Relaxed structures from a DFT study of interstitial Na at the threading screw (c-type) dislocation in ZnO (P63mc)

They can include metastable forms and reference structures, such as a clean host or a free molecule. Learned potentials proposed many of the starting structures, and made any amorphous part.

The defect in the dipole's cell (NaO336Zn336, charge +1), relaxed in r2SCAN:
673
Lattice="17.7143 -19.567 2.6031 20.9673 19.567 -2.603 0 0 10.4225" pbc="T T T"
O 27.655 12.121 -1.497
O 18.063 12.094 -1.41
O 16.506 14.857 -1.429
O 21.242 12.125 -1.278
O 24.449 12.142 -1.307
O 19.642 14.955 -1.19
Zn 14.751 10.25 -1.061
O 22.854 14.954 -1.128
Zn 27.708 10.248 -0.913
Zn 16.399 12.972 -0.874
O 21.228 17.766 -0.886
Zn 16.384 7.484 -0.849
Zn 18.005 10.23 -0.794
Zn 19.599 7.439 -0.657
Zn 26.041 7.505 -0.748
Zn 21.222 10.251 -0.677
Zn 24.45 10.273 -0.712
Zn 26.097 13.046 -0.715
Zn 19.617 13.056 -0.666
Zn 17.971 4.656 -0.564
Zn 22.83 7.459 -0.621
Zn 22.847 13.055 -0.61
Zn 18.005 15.86 -0.593
Zn 24.438 4.675 -0.476
Zn 21.204 4.663 -0.446
Zn 21.239 15.845 -0.439
Zn 28.772 2.327 -0.29
Zn 19.584 1.884 -0.204
Zn 22.788 1.886 -0.163
O 32.392 1.879 -0.19
O 5.138 4.655 -0.13
Zn 21.171 -0.905 0.137
Zn 1.899 0.899 0.056
Zn 5.13 0.89 0.07
Zn 34.033 0.895 0.108
Zn 37.342 0.889 0.075
O 8.31 4.78 0.075
Zn 14.585 -0.887 0.19
Zn 24.4 -0.906 0.226
Zn 8.32 0.846 0.176
O 9.77 2.134 0.163
O 34.028 4.645 0.16
O 29.144 -2.056 0.357
Zn 27.61 -0.849 0.446
O 9.993 7.465 0.423
Zn 16.332 -3.667 0.525
Zn 6.735 3.665 0.483
Zn 26 -3.677 0.648
O 11.649 4.653 0.603
O 11.594 10.268 0.583
O 30.928 -4.596 0.748
Zn 11.536 1.538 0.747
O 30.789 4.596 0.698
Zn 32.505 3.544 0.84
O 13.213 7.471 0.791
Zn 13.125 -3.592 0.854
Zn 9.829 3.926 0.92
Zn 8.282 6.578 0.855
O 29.246 7.417 0.93
O 14.807 10.274 0.919
Zn 27.59 -6.586 0.996
O 8.284 -4.62 1.078
Zn 29.101 -3.913 1.121
O 32.714 -1.975 1.104
Zn 30.84 -1.799 1.115
O 13.442 1.999 1.078
O 14.828 4.698 1.145
O 16.421 7.468 1.128
O 27.638 10.228 1.065
O 16.416 13.075 1.1
Zn 11.567 -6.503 1.235
O 9.957 -1.722 1.189
O 27.637 4.596 1.233
Zn 11.537 6.527 1.221
O 26.021 7.435 1.226
O 18.023 10.264 1.181
Zn 30.859 -6.511 1.343
Zn 30.938 6.466 1.342
O 19.608 7.431 1.32
O 21.22 10.265 1.301
O 24.427 10.269 1.265
O 19.624 13.097 1.312
O 26.047 13.083 1.266
Zn 9.96 -9.323 1.376
O 5.109 -4.617 1.386
O 17.983 4.609 1.415
O 22.819 7.44 1.358
Zn 13.136 9.338 1.394
O 22.831 13.085 1.367
O 18.02 15.925 1.386
Zn 9.975 -3.697 1.498
O 29.177 1.754 1.507
O 21.204 4.616 1.533
O 24.431 4.617 1.504
Zn 29.31 9.299 1.539
O 21.234 15.894 1.538
Zn 8.355 -6.513 1.605
O 6.719 -1.814 1.56
O 35.697 -1.767 1.616
Zn 14.743 12.134 1.551
Zn 32.56 -3.872 1.678
O 3.504 -1.809 1.71
O 16.337 1.768 1.677
O 25.991 1.815 1.739
Zn 13.14 3.826 1.659
Zn 14.748 6.586 1.662
Zn 16.364 9.346 1.707
Zn 27.672 12.075 1.742
O 19.567 1.808 1.776
O 22.796 1.814 1.817
Zn 29.373 3.826 1.806
Zn 27.689 6.537 1.752
Zn 26.062 9.323 1.813
Zn 17.993 12.124 1.823
Zn 16.38 14.918 1.79
Zn 17.962 6.518 1.914
Zn 19.598 9.316 1.894
Zn 22.83 9.329 1.936
Zn 24.456 12.128 1.927
Zn 6.765 -3.742 1.989
O 1.893 0.981 2.036
Zn 16.321 3.721 2.006
Zn 21.204 6.526 2.032
Zn 24.442 6.534 1.993
Zn 21.216 12.126 1.954
Zn 19.597 14.929 2.043
Zn 3.517 -3.731 2.148
O 17.917 -0.995 2.101
O 21.193 -0.98 2.12
O 5.151 0.983 2.057
O 37.309 0.993 2.054
Zn 26.075 3.761 2.146
Zn 22.843 14.913 2.105
O 14.556 -1.049 2.222
O 24.467 -0.979 2.212
Zn 34.034 -0.91 2.235
Zn 11.067 -0.654 2.245
O 8.366 1.009 2.175
O 33.95 1.081 2.151
Zn 19.565 3.736 2.205
Zn 22.814 3.743 2.246
Zn 8.268 -0.928 2.262
Zn 14.609 0.959 2.297
Zn 21.223 17.694 2.347
O 19.601 -14.91 2.403
O 19.568 -3.754 2.386
O 22.822 -3.75 2.437
Zn 5.13 -0.957 2.415
O 27.739 -0.994 2.45
Zn 1.888 -0.948 2.449
Zn 37.316 -0.945 2.426
O 16.334 -14.909 2.478
O 16.315 -3.758 2.502
Zn 30.284 0.569 2.478
Zn 17.933 0.944 2.475
Zn 21.165 0.948 2.535
O 6.761 3.756 2.473
O 17.968 -12.131 2.604
O 21.217 -12.118 2.586
O 19.588 -9.327 2.632
O 17.961 -6.533 2.61
O 21.2 -6.528 2.573
O 26.071 -3.741 2.633
Zn 27.476 0.935 2.557
Zn 24.379 0.958 2.574
O 24.43 -12.075 2.718
O 16.349 -9.346 2.74
O 22.821 -9.305 2.68
O 24.45 -6.526 2.697
O 11.546 1.109 2.683
O 14.716 -12.125 2.786
O 14.72 -6.582 2.807
O 13.076 -3.806 2.841
Zn 19.548 -1.834 2.824
Zn 3.517 1.828 2.771
Zn 35.697 1.831 2.816
O 32.43 3.842 2.83
O 8.351 6.568 2.83
O 26.072 -9.325 2.881
Zn 16.28 -1.812 2.858
Zn 22.799 -1.833 2.878
Zn 6.731 1.825 2.894
O 9.954 3.848 2.871
Zn 17.983 -15.879 2.965
Zn 21.217 -15.887 2.963
O 13.096 -9.334 3.002
O 27.677 -6.539 2.972
O 30.898 -1.138 2.978
O 9.986 9.322 3.031
Zn 14.751 -15.892 3.11
O 11.464 -12.137 3.109
Zn 17.96 -4.63 3.128
Zn 21.179 -4.631 3.093
O 29.273 -3.773 3.087
Zn 26.04 -1.826 3.063
Zn 5.108 4.63 3.09
Zn 19.6 -13.086 3.157
Zn 22.814 -13.086 3.217
Zn 19.586 -7.451 3.232
O 11.49 -6.521 3.214
Zn 24.402 -4.631 3.214
Zn 9.825 1.917 3.201
O 11.6 6.497 3.203
Zn 16.374 -13.089 3.252
Zn 17.992 -10.281 3.285
Zn 21.201 -10.267 3.26
Zn 16.387 -7.471 3.342
Zn 22.796 -7.434 3.279
O 30.92 -6.49 3.325
Zn 14.768 -4.685 3.314
Zn 32.626 1.977 3.343
Zn 34.143 4.677 3.342
O 30.847 6.483 3.325
Zn 24.398 -10.235 3.394
O 9.883 -9.329 3.354
Zn 13.192 -1.945 3.406
Zn 8.257 4.68 3.383
O 13.201 9.295 3.373
Zn 13.152 -13.091 3.499
Zn 14.769 -10.271 3.465
Zn 26.003 -7.459 3.48
Zn 27.565 -4.671 3.54
O 9.772 -3.846 3.466
O 29.248 9.297 3.519
O 14.815 12.104 3.529
Zn 13.165 -7.467 3.636
O 8.255 -6.558 3.585
O 32.53 -3.662 3.639
Zn 29.185 -1.895 3.588
O 13.136 3.578 3.626
O 14.784 6.456 3.635
Zn 9.923 7.446 3.642
Zn 27.64 -10.24 3.656
O 29.1 3.881 3.714
O 27.594 6.566 3.722
O 16.408 9.281 3.684
O 27.636 12.099 3.72
Zn 11.555 -10.283 3.782
Zn 29.246 -7.434 3.788
Zn 11.546 -4.635 3.809
O 26.019 9.331 3.788
Zn 11.534 10.253 3.819
O 18.047 12.088 3.797
O 16.485 14.883 3.757
Zn 11.474 4.641 3.856
Zn 30.949 4.61 3.942
O 17.997 6.46 3.892
O 19.628 9.278 3.87
O 22.829 9.302 3.914
O 21.237 12.121 3.933
O 24.444 12.145 3.904
Zn 9.953 -7.469 4.002
Zn 30.843 -4.644 3.971
O 6.69 -3.652 3.978
O 11.351 -1.378 3.962
O 30.708 1.555 3.996
O 16.365 3.642 3.984
O 21.215 6.475 4.008
O 24.417 6.479 3.971
Zn 13.118 7.439 4.041
O 19.637 14.942 4.023
O 3.48 -3.677 4.127
O 26.016 3.658 4.13
Zn 29.322 7.437 4.142
O 22.855 14.954 4.084
O 8.196 -0.793 4.241
O 34.087 -0.794 4.234
O 19.585 3.674 4.182
O 22.805 3.674 4.223
Zn 14.749 10.235 4.155
Zn 9.565 -2.151 4.335
O 14.595 0.838 4.293
Zn 14.677 4.605 4.335
Zn 27.694 10.227 4.306
Zn 16.387 13.004 4.32
O 21.238 17.758 4.327
Zn 8.28 -4.771 4.36
Zn 32.398 -1.82 4.355
O 1.875 -0.89 4.427
O 5.079 -0.878 4.394
O 37.328 -0.882 4.404
Zn 12.741 1.722 4.356
Zn 16.343 7.428 4.358
Zn 17.985 10.22 4.409
O 27.532 0.832 4.512
O 17.923 0.888 4.45
O 21.173 0.892 4.511
O 24.394 0.884 4.549
Zn 27.575 4.807 4.535
Zn 19.577 7.432 4.55
Zn 26.025 7.501 4.463
Zn 21.211 10.247 4.533
Zn 24.44 10.275 4.498
Zn 19.605 13.043 4.543
Zn 26.091 13.054 4.497
Zn 5.114 -4.656 4.613
Zn 28.908 2.191 4.616
Zn 17.924 4.637 4.649
Zn 22.814 7.458 4.593
Zn 22.841 13.055 4.601
Zn 17.99 15.836 4.628
Zn 24.416 4.668 4.734
O 16.343 -1.878 4.845
O 19.589 -1.875 4.805
Zn 35.663 -1.853 4.824
O 3.567 1.88 4.75
Zn 16.221 1.852 4.804
O 35.817 1.921 4.788
Zn 21.18 4.658 4.764
Zn 21.233 15.838 4.77
O 17.97 -15.803 4.944
O 21.225 -15.814 4.943
Zn 3.489 -1.881 4.949
Zn 6.692 -1.873 4.884
O 22.852 -1.875 4.858
O 6.854 1.864 4.877
O 26.157 -1.863 5.047
Zn 19.528 1.877 4.998
O 14.713 -15.788 5.087
O 19.603 -13.034 5.135
O 17.96 -4.65 5.107
O 21.213 -4.649 5.071
O 10.19 1.881 5.132
Zn 22.769 1.885 5.055
Zn 25.971 1.907 5.072
O 5.174 4.644 5.072
O 16.352 -13.029 5.23
O 22.84 -13.029 5.197
O 21.219 -10.236 5.239
O 19.594 -7.444 5.21
O 24.478 -4.643 5.195
O 17.987 -10.256 5.262
O 16.379 -7.487 5.318
O 22.839 -7.431 5.257
O 14.787 -4.778 5.293
Zn 17.965 -0.891 5.323
Zn 21.203 -0.901 5.346
Zn 1.94 0.901 5.264
Zn 5.186 0.891 5.285
Zn 37.411 0.898 5.275
O 32.862 2.205 5.265
O 34.163 4.811 5.321
Zn 17.986 -17.729 5.368
O 14.733 -10.229 5.442
O 24.45 -10.224 5.37
O 13.323 -2.134 5.381
Zn 24.458 -0.9 5.422
Zn 14.769 -0.846 5.402
Zn 8.527 0.884 5.377
Zn 34.268 0.88 5.367
O 8.426 4.65 5.352
O 13.113 -12.986 5.472
O 26.079 -7.448 5.455
O 27.716 -4.65 5.507
Zn 19.603 -14.941 5.636
O 13.098 -7.464 5.618
Zn 19.585 -3.679 5.619
O 29.511 -1.81 5.577
Zn 27.748 -0.864 5.65
O 10.008 7.449 5.62
Zn 16.376 -14.94 5.721
Zn 16.355 -3.665 5.714
Zn 22.815 -3.686 5.666
Zn 6.76 3.66 5.715
Zn 18 -12.138 5.838
Zn 21.208 -12.122 5.818
O 11.492 -10.265 5.763
O 29.325 -7.451 5.767
Zn 17.988 -6.484 5.836
Zn 21.2 -6.484 5.807
O 11.445 -4.652 5.805
O 11.642 4.649 5.828
O 11.594 10.25 5.798
Zn 19.599 -9.305 5.865
Zn 22.805 -9.292 5.918
Zn 24.425 -6.485 5.93
O 30.959 -4.662 5.944
Zn 26.041 -3.672 5.882
Zn 31.108 1.457 5.861
O 30.815 4.65 5.926
Zn 14.79 -12.113 6.007
Zn 24.399 -12.101 5.965
Zn 16.403 -9.337 5.974
O 9.878 -7.47 5.984
Zn 11.554 -1.549 5.958
Zn 8.338 6.488 6.048
O 13.202 7.446 6.016
Zn 26.03 -9.314 6.111
Zn 14.808 -6.584 6.058
Zn 13.262 -3.928 6.133
Zn 9.972 3.581 6.062
O 29.24 7.468 6.125
O 14.807 10.251 6.132
Zn 13.165 -9.334 6.231
Zn 27.646 -6.513 6.194
Zn 32.654 3.926 6.153
Zn 11.565 -12.138 6.35
O 8.262 -4.699 6.334
Zn 29.27 -3.693 6.262
O 9.65 -2 6.279
O 32.609 -1.892 6.338
O 14.807 4.613 6.307
O 16.406 7.436 6.334
O 27.649 10.281 6.285
O 16.458 12.994 6.296
Zn 11.554 -6.53 6.416
O 13.129 1.715 6.423
O 26.008 7.481 6.439
O 18.032 10.224 6.385
O 29.111 1.953 6.547
O 27.603 4.702 6.505
Zn 11.524 6.496 6.459
Zn 30.921 6.529 6.549
O 19.613 7.42 6.528
O 21.227 10.261 6.512
O 24.426 10.288 6.475
O 19.639 13.083 6.524
O 26.061 13.104 6.476
Zn 9.957 -9.337 6.582
Zn 30.858 -6.521 6.595
O 5.108 -4.609 6.592
O 17.984 4.613 6.632
O 22.823 7.441 6.572
Zn 13.138 9.317 6.604
O 22.842 13.092 6.579
O 18.048 15.907 6.614
Zn 13.114 3.69 6.724
O 21.212 4.613 6.744
O 24.436 4.614 6.715
Zn 14.756 12.116 6.746
O 21.255 15.895 6.747
Zn 32.514 -3.796 6.818
O 35.717 -1.807 6.809
O 16.368 1.813 6.801
Zn 14.736 6.508 6.833
Zn 29.316 9.34 6.751
Zn 8.342 -6.586 6.853
Zn 9.947 -3.83 6.857
O 3.515 -1.806 6.93
O 6.749 -1.769 6.856
Zn 16.363 9.316 6.907
Zn 30.937 -1.104 6.959
O 19.579 1.813 6.979
O 22.817 1.811 7.033
O 26.066 1.788 7.043
Zn 29.313 3.826 6.956
Zn 27.684 6.617 6.971
Zn 26.07 9.366 7.025
Zn 18.029 12.073 7.035
Zn 16.466 14.807 7.012
Zn 17.963 6.522 7.123
Zn 19.613 9.301 7.105
Zn 22.842 9.33 7.146
Zn 24.474 12.146 7.137
Zn 6.764 -3.72 7.189
O 1.944 0.978 7.246
Zn 16.322 3.741 7.228
Zn 21.211 6.522 7.241
Zn 24.451 6.534 7.197
Zn 21.236 12.121 7.165
O 18.043 -17.671 7.345
O 17.947 -0.981 7.31
O 21.205 -0.977 7.328
O 5.198 0.994 7.268
O 34.293 0.998 7.334
O 37.411 0.983 7.257
Zn 19.631 14.914 7.251
Zn 22.868 14.921 7.314
Zn 3.517 -3.73 7.365
O 14.726 -1.013 7.403
O 24.462 -0.991 7.403
Zn 34.055 -0.935 7.425
O 8.553 1.051 7.409
Zn 19.571 3.738 7.408
Zn 26.084 3.747 7.35
Zn 8.467 -0.957 7.482
Zn 12.024 0.634 7.468
O 31.397 0.705 7.502
Zn 14.815 0.924 7.491
Zn 22.823 3.739 7.458
O 19.628 -14.91 7.615
O 22.823 -3.753 7.644
O 19.581 -3.747 7.599
Zn 37.315 -0.951 7.623
Zn 5.14 -0.944 7.642
Zn 21.249 17.697 7.552
O 16.374 -14.895 7.699
O 16.333 -3.754 7.704
O 27.758 -1.004 7.653
Zn 1.892 -0.949 7.662
Zn 17.946 0.958 7.67
Zn 21.179 0.951 7.739
Zn 27.797 0.998 7.664
O 6.781 3.756 7.693
O 17.991 -12.124 7.816
O 21.237 -12.126 7.797
O 19.601 -9.329 7.843
O 17.973 -6.532 7.817
O 21.208 -6.534 7.784
Zn 24.423 0.945 7.76
O 24.472 -12.13 7.939
O 22.837 -9.325 7.894
O 24.447 -6.534 7.908
O 26.057 -3.741 7.858
O 11.541 -1.127 7.903
O 14.767 -12.061 7.985
O 16.372 -9.324 7.951
O 14.742 -6.567 8.035
Zn 19.569 -1.828 8.041
Zn 3.563 1.835 7.98
Zn 6.823 1.808 8.042
O 10.02 3.799 8.049
O 8.367 6.575 8.023
O 26.071 -9.353 8.086
O 13.138 -3.851 8.084
Zn 16.357 -1.826 8.132
Zn 22.806 -1.836 8.087
Zn 35.861 1.842 8.097
O 32.483 3.81 8.104
Zn 18.009 -15.879 8.179
Zn 21.243 -15.888 8.172
O 13.105 -9.314 8.211
O 27.664 -6.596 8.167
O 29.248 -3.884 8.231
Zn 26.042 -1.806 8.242
Zn 14.774 -15.885 8.304
O 11.48 -12.102 8.334
Zn 17.978 -4.631 8.329
Zn 21.186 -4.637 8.303
Zn 32.767 1.862 8.255
Zn 5.129 4.622 8.313
Zn 19.616 -13.087 8.37
Zn 22.83 -13.1 8.433
Zn 19.594 -7.454 8.443
O 11.49 -6.497 8.399
Zn 24.394 -4.638 8.428
Zn 13.266 -1.923 8.43
O 11.599 6.512 8.439
Zn 16.39 -13.074 8.457
Zn 18.004 -10.278 8.5
Zn 21.209 -10.275 8.472
Zn 22.8 -7.451 8.489
Zn 8.323 4.673 8.519
O 30.84 6.463 8.532
Zn 24.411 -10.279 8.599
O 9.887 -9.29 8.563
Zn 16.409 -7.461 8.57
O 30.916 -6.51 8.573
Zn 14.831 -4.684 8.6
Zn 9.906 1.937 8.613
Zn 34.196 4.656 8.613
O 13.202 9.316 8.584
Zn 13.212 -12.972 8.735
Zn 14.789 -10.225 8.685
Zn 25.991 -7.489 8.681
Zn 27.551 -4.725 8.697
O 13.321 3.838 8.693
O 29.256 9.298 8.73
O 14.817 12.122 8.732
Zn 13.166 -7.445 8.836
O 8.305 -6.46 8.828
O 32.64 -3.876 8.793
O 9.95 -3.587 8.825
Zn 29.082 -2.024 8.764
O 14.835 6.548 8.814
Zn 27.64 -10.263 8.865
O 30.938 -1.552 8.875
O 27.624 6.569 8.946
Zn 9.921 7.448 8.863
O 16.423 9.323 8.888
Zn 11.557 -10.243 8.996
Zn 29.24 -7.448 9.002
O 29.176 3.724 8.961
Zn 11.544 4.626 9.029
O 26.033 9.335 9
Zn 11.531 10.252 9.026
Zn 11.613 -4.643 9.06
Zn 30.985 4.595 9.142
O 18.014 6.476 9.104
O 19.64 9.282 9.083
O 22.838 9.303 9.125
Zn 9.971 -7.436 9.235
Zn 30.854 -4.616 9.151
O 6.725 -3.643 9.167
O 11.746 1.365 9.182
O 16.403 3.647 9.218
O 21.23 6.477 9.219
O 24.434 6.482 9.177
Zn 13.136 7.456 9.231
O 3.508 -3.673 9.343
O 26.042 3.668 9.339
O 34.158 -0.826 9.436
O 19.614 3.675 9.388
O 22.828 3.676 9.437
Zn 29.347 7.449 9.376
Zn 8.405 -4.61 9.528
Zn 32.68 -2.071 9.52
Zn 10.316 -1.728 9.545
O 8.481 -0.834 9.482
O 14.903 0.786 9.471
Zn 6.745 -7.425 9.552
O 1.907 -0.892 9.641
O 5.161 -0.887 9.618
O 37.356 -0.879 9.607
Na 30.75 0.516 9.586
O 18.011 0.875 9.649
Zn 13.528 2.141 9.558
Zn 14.807 4.764 9.594
O 21.202 0.884 9.717
O 24.393 0.859 9.743
O 27.655 0.853 9.704
Zn 27.622 4.803 9.685
Zn 5.159 -4.634 9.826
Zn 6.854 -1.852 9.986
O 19.553 -1.878 10.022
Zn 35.714 -1.858 10.047
O 3.519 1.881 9.96
O 6.757 1.881 10.029
Zn 3.542 -1.871 10.15
O 16.26 -1.867 10.116
O 22.814 -1.885 10.07
Zn 16.393 1.872 10.128
O 35.686 1.879 10.079
O 17.995 -15.802 10.161
O 21.243 -15.808 10.152
O 26.076 -1.866 10.235
Zn 25.971 1.879 10.169
O 14.743 -15.794 10.299
O 19.602 -13.025 10.348
O 21.185 -4.654 10.282
O 17.925 -4.647 10.312
O 16.354 -13.016 10.438
O 22.839 -13.037 10.41
O 21.207 -10.236 10.45
O 19.571 -7.44 10.422
O 24.437 -4.655 10.408
O 12.936 -1.887 10.361
O 17.968 -10.238 10.477
O 16.333 -7.445 10.545
O 22.817 -7.438 10.466
Zn 17.919 -0.894 10.54
Zn 18.055 -17.726 10.59
O 24.434 -10.239 10.575
O 14.674 -4.659 10.569
O 13.123 -13.013 10.71
O 14.724 -10.228 10.662
O 26.035 -7.488 10.66
O 27.607 -4.752 10.682
Zn 19.625 -14.931 10.847
O 27.695 -10.245 10.847
O 13.081 -7.457 10.815
Zn 19.559 -3.684 10.83
Zn 16.402 -14.925 10.917
Zn 22.784 -3.693 10.881
Zn 17.999 -12.123 11.048
Zn 21.212 -12.122 11.03
O 11.489 -10.267 10.974
O 29.308 -7.444 10.987
Zn 21.184 -6.489 11.018
O 11.454 -4.653 11.032
Zn 19.592 -9.302 11.077
Zn 22.799 -9.298 11.125
Zn 17.97 -6.479 11.056
Zn 24.404 -6.495 11.14
Zn 14.796 -12.108 11.233
Zn 24.408 -12.119 11.164
Zn 16.384 -9.306 11.188
O 9.89 -7.454 11.211
Zn 26.01 -9.344 11.325
Zn 14.75 -6.502 11.256
Zn 13.158 -9.319 11.445
Zn 11.562 -12.143 11.552
O 17.985 -17.682 12.57
